First-principles data

Task: estimate the r²SCAN result for Co3PtN (Pm-3m).
Answer: spectral reflectance R(λ) at 450 nm 50 %, spectral reflectance R(λ) at 550 nm 57 %, spectral reflectance R(λ) at 633 nm 57 % and spectral reflectance R(λ) at 650 nm 58 %

Q: What does r²SCAN give for Pt$_6$Sr$_2$BAs (I4mm, tetragonal)?
A: The spectral reflectance R(λ) at 450 nm is 55 %, the spectral reflectance R(λ) at 550 nm is 58 %, the spectral reflectance R(λ) at 633 nm is 58 % and the spectral reflectance R(λ) at 650 nm is 59 %.

Task: estimate the r²SCAN result for Nb$_2$C (Pbcn, orthorhombic).
Answer: spectral reflectance R(λ) at 450 nm 51 %, spectral reflectance R(λ) at 550 nm 51 %, spectral reflectance R(λ) at 633 nm 52 % and spectral reflectance R(λ) at 650 nm 53 %

Q: What does r²SCAN give for Sn$_4$La$_{10}$O$_3$ (I4/mmm, tetragonal)?
A: The spectral reflectance R(λ) at 450 nm is 43 %, the spectral reflectance R(λ) at 550 nm is 46 %, the spectral reflectance R(λ) at 633 nm is 49 % and the spectral reflectance R(λ) at 650 nm is 49 %.

Task: estimate the r²SCAN result for Zr3AlC2 MAX phase (P63/mmc).
Answer: spectral reflectance R(λ) at 450 nm 44 %, spectral reflectance R(λ) at 550 nm 45 %, spectral reflectance R(λ) at 633 nm 45 % and spectral reflectance R(λ) at 650 nm 45 %

Task: estimate the r²SCAN result for ZnPt$_2$Hf (I4/mmm, tetragonal).
Answer: spectral reflectance R(λ) at 450 nm 55 %, spectral reflectance R(λ) at 550 nm 55 %, spectral reflectance R(λ) at 633 nm 54 % and spectral reflectance R(λ) at 650 nm 53 %

Q: What does r²SCAN give for CdNi$_4$Sc (F$\bar{4}$3m, cubic)?
A: The spectral reflectance R(λ) at 450 nm is 49 %, the spectral reflectance R(λ) at 550 nm is 59 %, the spectral reflectance R(λ) at 633 nm is 67 % and the spectral reflectance R(λ) at 650 nm is 70 %.

Task: estimate the r²SCAN result for PdIrMgSc (P4mm, tetragonal).
Answer: spectral reflectance R(λ) at 450 nm 43 %, spectral reflectance R(λ) at 550 nm 61 %, spectral reflectance R(λ) at 633 nm 66 % and spectral reflectance R(λ) at 650 nm 67 %

Q: What does r2SCAN+rVV10 give for Ni$_3$CaBa (P3m1, trigonal)?
A: The spectral reflectance R(λ) at 450 nm is 48 %, the spectral reflectance R(λ) at 550 nm is 49 %, the spectral reflectance R(λ) at 633 nm is 52 % and the spectral reflectance R(λ) at 650 nm is 53 %.

Task: estimate the r²SCAN result for SnPtMgCa (Amm2, orthorhombic).
Answer: spectral reflectance R(λ) at 450 nm 47 %, spectral reflectance R(λ) at 550 nm 48 %, spectral reflectance R(λ) at 633 nm 51 % and spectral reflectance R(λ) at 650 nm 51 %

Q: What does r²SCAN give for SnAg$_2$AsS$_4$ (P1, triclinic)?
A: The spectral reflectance R(λ) at 450 nm is 38 %, the spectral reflectance R(λ) at 550 nm is 37 %, the spectral reflectance R(λ) at 633 nm is 33 % and the spectral reflectance R(λ) at 650 nm is 32 %.

Task: estimate the r²SCAN result for Ca2Al (I4/mmm).
Answer: spectral reflectance R(λ) at 450 nm 42 %, spectral reflectance R(λ) at 550 nm 67 %, spectral reflectance R(λ) at 633 nm 69 % and spectral reflectance R(λ) at 650 nm 69 %

Task: estimate the r²SCAN result for Sn$_2$In$_3$Ca (Cmmm, orthorhombic).
Answer: spectral reflectance R(λ) at 450 nm 82 %, spectral reflectance R(λ) at 550 nm 83 %, spectral reflectance R(λ) at 633 nm 84 % and spectral reflectance R(λ) at 650 nm 84 %

Q: What does r²SCAN give for Sn$_4$Zn$_3$AgCa$_2$ (P$\bar{4}$m2, tetragonal)?
A: The spectral reflectance R(λ) at 450 nm is 60 %, the spectral reflectance R(λ) at 550 nm is 52 %, the spectral reflectance R(λ) at 633 nm is 51 % and the spectral reflectance R(λ) at 650 nm is 52 %.

Q: What does r²SCAN give for GaPdMg$_3$ (Pmmn, orthorhombic)?
A: The spectral reflectance R(λ) at 450 nm is 74 %, the spectral reflectance R(λ) at 550 nm is 70 %, the spectral reflectance R(λ) at 633 nm is 69 % and the spectral reflectance R(λ) at 650 nm is 69 %.

Task: estimate the r²SCAN result for SnZn$_3$Au$_4$Sr$_2$ (P$\bar{4}$m2, tetragonal).
Answer: spectral reflectance R(λ) at 450 nm 73 %, spectral reflectance R(λ) at 550 nm 71 %, spectral reflectance R(λ) at 633 nm 71 % and spectral reflectance R(λ) at 650 nm 71 %

Task: estimate the r²SCAN result for FeY$_3$Sr (Pm$\bar{3}$m, cubic).
Answer: spectral reflectance R(λ) at 450 nm 54 %, spectral reflectance R(λ) at 550 nm 49 %, spectral reflectance R(λ) at 633 nm 52 % and spectral reflectance R(λ) at 650 nm 53 %

Q: What does r²SCAN give for Zn$_6$Mg$_2$Ca (Immm, orthorhombic)?
A: The spectral reflectance R(λ) at 450 nm is 71 %, the spectral reflectance R(λ) at 550 nm is 75 %, the spectral reflectance R(λ) at 633 nm is 74 % and the spectral reflectance R(λ) at 650 nm is 74 %.

Task: estimate the r²SCAN result for Al$_2$Pd (Pnma, orthorhombic).
Answer: spectral reflectance R(λ) at 450 nm 59 %, spectral reflectance R(λ) at 550 nm 58 %, spectral reflectance R(λ) at 633 nm 56 % and spectral reflectance R(λ) at 650 nm 56 %

Q: What does r²SCAN give for PdTi$_{10}$Sb$_5$ (I422, tetragonal)?
A: The spectral reflectance R(λ) at 450 nm is 42 %, the spectral reflectance R(λ) at 550 nm is 40 %, the spectral reflectance R(λ) at 633 nm is 47 % and the spectral reflectance R(λ) at 650 nm is 49 %.

Q: What does r²SCAN give for Al$_3$AuTi$_2$ (P6$_3$/mmc, hexagonal)?
A: The spectral reflectance R(λ) at 450 nm is 48 %, the spectral reflectance R(λ) at 550 nm is 52 %, the spectral reflectance R(λ) at 633 nm is 54 % and the spectral reflectance R(λ) at 650 nm is 54 %.

Q: What does r²SCAN give for SnCo$_2$Ge (P2$_1$/c, monoclinic)?
A: The spectral reflectance R(λ) at 450 nm is 43 %, the spectral reflectance R(λ) at 550 nm is 44 %, the spectral reflectance R(λ) at 633 nm is 47 % and the spectral reflectance R(λ) at 650 nm is 48 %.

Q: What does r²SCAN give for AlMn$_2$Hf$_2$ (P4/mbm, tetragonal)?
A: The spectral reflectance R(λ) at 450 nm is 51 %, the spectral reflectance R(λ) at 550 nm is 56 %, the spectral reflectance R(λ) at 633 nm is 57 % and the spectral reflectance R(λ) at 650 nm is 57 %.

Task: estimate the r2SCAN+rVV10 result for Sr2Pd4SnBi3 (P-4m2).
Answer: spectral reflectance R(λ) at 450 nm 31 %, spectral reflectance R(λ) at 550 nm 47 %, spectral reflectance R(λ) at 633 nm 63 % and spectral reflectance R(λ) at 650 nm 64 %

Task: estimate the r²SCAN result for Sn$_2$Ni$_3$Li$_3$ (R3m, rhombohedral).
Answer: spectral reflectance R(λ) at 450 nm 39 %, spectral reflectance R(λ) at 550 nm 46 %, spectral reflectance R(λ) at 633 nm 59 % and spectral reflectance R(λ) at 650 nm 60 %

Task: estimate the r²SCAN result for Al$_4$Pd$_3$ScLa$_2$ (P$\bar{4}$m2, tetragonal).
Answer: spectral reflectance R(λ) at 450 nm 51 %, spectral reflectance R(λ) at 550 nm 54 %, spectral reflectance R(λ) at 633 nm 60 % and spectral reflectance R(λ) at 650 nm 61 %

Task: estimate the r²SCAN result for CuY$_2$Ge$_3$ (Fmmm, orthorhombic).
Answer: spectral reflectance R(λ) at 450 nm 49 %, spectral reflectance R(λ) at 550 nm 54 %, spectral reflectance R(λ) at 633 nm 56 % and spectral reflectance R(λ) at 650 nm 56 %

Q: What does r²SCAN give for V3W13 (Amm2)?
A: The spectral reflectance R(λ) at 450 nm is 52 %, the spectral reflectance R(λ) at 550 nm is 54 %, the spectral reflectance R(λ) at 633 nm is 58 % and the spectral reflectance R(λ) at 650 nm is 59 %.

Task: estimate the r²SCAN result for Yb3Ge5 (P-62m).
Answer: spectral reflectance R(λ) at 450 nm 53 %, spectral reflectance R(λ) at 550 nm 59 %, spectral reflectance R(λ) at 633 nm 49 % and spectral reflectance R(λ) at 650 nm 48 %

Task: estimate the r²SCAN result for Ba2Au3In4Bi (P-4m2).
Answer: spectral reflectance R(λ) at 450 nm 54 %, spectral reflectance R(λ) at 550 nm 56 %, spectral reflectance R(λ) at 633 nm 58 % and spectral reflectance R(λ) at 650 nm 58 %

Q: What does r²SCAN give for Zn$_4$Pt$_5$Zr (P4/mmm, tetragonal)?
A: The spectral reflectance R(λ) at 450 nm is 49 %, the spectral reflectance R(λ) at 550 nm is 58 %, the spectral reflectance R(λ) at 633 nm is 63 % and the spectral reflectance R(λ) at 650 nm is 63 %.

Q: What does r²SCAN give for SrPd3Bi2 (C2/m)?
A: The spectral reflectance R(λ) at 450 nm is 45 %, the spectral reflectance R(λ) at 550 nm is 47 %, the spectral reflectance R(λ) at 633 nm is 50 % and the spectral reflectance R(λ) at 650 nm is 51 %.